First-principles data

| crystal | space group | case | functional | remark | result |
|---|---|---|---|---|---|
| rearranged form of amorphous Si3N4 with F and NH | - | one impact of a neutral 5 eV H atom, incident along the normal, on a line that passes 1.77 Å from H 0.7 Å above the top and 1.30 Å from N at the top, slab at 0 K, depths below the host's highest atom, negative above it | r²SCAN molecular dynamics | one trajectory, not a mean; a learned potential made the glass | ΔE_pot(t = 12.4 fs) 3.32 eV; ΔE_pot(t = 14.7 fs) 1.78 eV; ΔE_pot(t = 19.4 fs) 0.44 eV; ΔE_pot(t = 26 fs) 0.70 eV; ΔE_pot(t = 33.1 fs) 0.46 eV; ΔE_pot(t = 37.5 fs) 0.34 eV |
| niobium(IV) carbide | Fm3̄m | cleavage fracture on (111) planes, complementary C- and Nb-terminated surfaces, initial interplanar distance 1.29 Å at the cleavage plane | RPBE on rescaled r²SCAN geometries | not checked against measurements; may be of another magnetic state | unrelaxed work of separation (both surfaces combined) 8.72 J/m^2; σ_max of the rigid traction–separation curve (estimated at the r²SCAN peak position) 59.7 GPa |
| amorphous mixed oxide of indium, gallium and zinc in the atomic proportions 1:2:1 | - | O atom (bonded to 2 In and 2 Zn; 3.10 Å from the defect) at an O vacancy (charge 0; the missing O was bonded to 1 In, 1 Ga and 1 Zn; nearest metals In at 1.3 Å, Ga at 1.7 Å, Zn at 3.2 Å, In at 3.4 Å and Zn at 3.5 Å) | r²SCAN | not checked against measurements; a learned potential made the glass; includes a lasting rearrangement of the glass; with the core hole its sign may differ | initial-state ΔBE(O 1s) vs. the O mean in the defect-free film 0.12 eV; defect-induced initial-state shift in the O 1s binding energy of the same atom 0.39 eV |
| amorphous HfO₂ bearing 6.7 fluorine atoms per square nanometer | - | Cl atom (bonded to Al) of intact adsorbed AlCl3, adsorbed at an areal density of 0.84/nm² | r²SCAN+rVV10 | one small patch, and a learned potential made the glass; the surface is metastable, as it has a lower form | r(Cl-Al) 2.08 Å; height z (z = 0 at the top heavy atom of the adsorbate-free surface) 0.5 Å |
| P-3m1 hexagonal La₂O₃ (0001) film, free-standing, 6 cation layers | - | 1 Sc on La sites per 53 Å² surface cell, in the second cation layer, 2×2 supercell, bare, hkl referred to 3.9 × 3.9 × 6.1 Å | one-shot HSE06 on r²SCAN+rVV10 orbitals and geometries | not checked against measurements | solution energy (taking up bixbyite Sc2O3 and giving off hexagonal La2O3) 0.890 eV per Sc |
| amorphous indium gallium oxide with an atomic In:Ga ratio of 1:5 | - | O atom (bonded to 2 In and 2 Ga; 3.58 Å from the defect) at interstitial H (charge +1; as a hydroxyl; nearest metals Ga at 2.3 Å, In at 2.4 Å, Ga at 2.5 Å, In at 2.7 Å and Ga at 2.8 Å) | r²SCAN | not checked against measurements; a learned potential made the glass; without the cell's charged background, about 0.2 eV higher per unit of positive charge; with the core hole its sign may differ | initial-state ΔBE(O 1s) vs. the O mean in the defect-free film 0.01 eV; defect-induced initial-state shift in the O 1s binding energy of the same atom 0.09 eV |
| amorphous In-Ga-Zn oxide (In:Ga:Zn = 3:2:1) | - | Ga atom (bonded to 5 O; 3.71 Å from the defect) at interstitial H (charge -1; as H on metal; nearest metals In at 1.8 Å, Ga at 1.9 Å, Ga at 2.3 Å, In at 2.6 Å and Ga at 3.7 Å) | r²SCAN | such values missed their lab check; a learned potential made the glass; usually not the lowest form at this charge; includes a lasting rearrangement of the glass | C_Q(⁷¹Ga) 19.0 MHz; EFG tensor asymmetry 0.30 |
| 4H-SiC | P63mc | Ga on Si's site next to a vacancy of Si, on the hexagonal site of Si and the hexagonal site of Si, net spin 1 μB at charge 0 and 2 μB at charge -1, in a metastable form at charge -1 | HSE06 | the same atoms are lower as another defect; may be a broken-symmetry spin state; the spin is unsure; the pair isn't bound at some charges; such values missed their lab check | 0 K emission peak width (FWHM) for capture of a CBM electron by the 0 charge state 0.36 eV; free-to-bound emission linewidth at 0 K (hole capture in charge state -1) 0.31 eV |
| N on O's site in amorphous Ga-Zn oxide (Ga:Zn = 2:1) | - | at an O site originally bonded to Ga at 1.83 Å, Ga at 1.84 Å, Zn at 2.02 Å | HSE06 (relaxed in HSE06) | a learned potential made the glass; not checked against measurements, and a related check on crystals missed; one site in one model | energy of the oxygen vacancy filling reaction with half a molecule of N₂ (defect charge 0 unfilled and -1 filled, Fermi level at the conduction band minimum, negative if favoured) 0.02 eV |
| dication [La(C₂H₇O₇P₂)(H₂O)₇]²⁺ in water | - | capped square antiprismatic, singlet, ligand bound by 2 phosphoryl O, protonated at alcohol O and phosphoryl O ×3; ligand, in any protonation state: 1-hydroxyethane-1,1-diphosphonate | ωB97M-V/SMD//B3LYP-D4 with no outer waters | - | net atomic charge of lanthanum from intrinsic atomic orbitals 1.68 e; q(1-hydroxyethane-1,1-diphosphonate), IAO -0.49 e; IAO group charge averaged over the water ligands 0.12 e; highest IAO charge on any H atom 0.450 e |
| OH-terminated α-cristobalite SiO₂(101) with 4.9 single Si-OH groups per nm² | - | band of the rock of CH3 bonded to N (mixed with the rock of CH3 bonded to C; the higher in wavenumber of 2 such; one mode per cell) at the reacting site before the step O-Hf(NEtMe)(OH)2* + H2O → O-Hf(OH)3* + HNEtMe (earlier: Hf(NEtMe)4 binds at O-H and loses NEtMe as HNEtMe, then H2O replaces the grafted group's NEtMe with OH, releasing HNEtMe (twice)), 1.6 nm² supercell | PBEsol | not checked against measurements | integrated IR absorption intensity per cell, polarised along the surface normal 26 km/mol |
| surface reaction CH₃OH_ads → CH₂OH_ads + H_ads on Ru(0001) with 11.8 × 10¹⁴ cm⁻² of preadsorbed O | - | 1.02 nm² surface supercell | harmonic transition-state theory on optB88-vdW//rev-vdW-DF2 | the same calculation in rev-vdW-DF2 missed its lab check on clean surfaces' barriers; the barrier may be too high, as the path starts above the reactants' lowest state | log10 kf(200 °C) in s⁻¹ 0.0; log10 kf(300 °C) in s⁻¹ 2.2; log10 kf(400 °C) in s⁻¹ 3.8; log10 of the backward rate constant in site⁻¹ s⁻¹ at 300 °C and unit coverages 8.2; log10 of the reactive sticking coefficient at 300 °C, neglecting site blocking by the layer -7.8 |
| hydroxylated monoclinic ZrO2(-111), with 4.5 bridging OH per nm² | - | surface Zr atom (bonded to 6 O, and to N of the adsorbate; 1.3 Å below the adsorbate-free surface's top heavy atom) beside intact adsorbed (3-aminopropyl)triethoxysilane, coverage 0.75 per nm² | r²SCAN+rVV10 | a bond of the surface opens | shortest Zr–O bond 2.06 Å; maximum bond distance r_max(Zr–O) 2.27 Å; substrate–adsorbate bond distance d(Zr–N) 2.38 Å |
| bixbyite indium sesquioxide | Ia3̄ | complex formed by titanium on the indium site and the oxygen self-interstitial, charge -1, C1 symmetry, local vibrational mode: the highest of 4 | RPBE at r²SCAN's lattice | its lab check passed, but had no case like this | harmonic vibrational wavenumber 787 cm-1 |
| amorphous indium zinc oxide with an atomic In:Zn ratio of 1:5 | - | Zn atom (bonded to 4 O; 4.00 Å from the defect) at an O vacancy (charge +2; the missing O was bonded to 4 Zn; nearest metals Zn at 1.9 Å, Zn at 1.9 Å, Zn at 2.1 Å, Zn at 2.3 Å and Zn at 3.4 Å) | LAK on r²SCAN geometries | such values missed their lab check; a learned potential made the glass; includes a lasting rearrangement of the glass | QCC C_Q for Zn-67 14.4 MHz |
| NH₂/OH/NH-terminated a-Si₂N₂O (1.7, 3.4 and 3.4 groups/nm², respectively) | - | etch step (*NH)2(*O)SiF + H2O(g) → (*NH)2SiF(OH) + *OH (H2O breaking the Si-O back bond), at the Si initially coordinated to one F (1.59 Å), one O (1.64 Å) and two N (1.69, 1.71 Å), cleavage of its 1.64 Å bond, 1.18 nm² surface cell | transition-state theory on RPBE//r²SCAN+rVV10 | r2SCAN+rVV10 missed its lab check on barriers; a lower path may exist; its edge-sharing tetrahedra may be unusually reactive; one patch of a glass that a learned potential made; one site of one small amorphous model; the surface is metastable, as it has a lower form | log10 of the reaction rate per free site in s⁻¹ from the gas phase at 1 Torr and 25 °C -28.9; log10 of the reaction rate per free site in s⁻¹ from the gas phase at 1 Torr and 250 °C -15.6; log10 of the reaction rate per free site in s⁻¹ from the gas phase at 1 Torr and 600 °C -8.4 |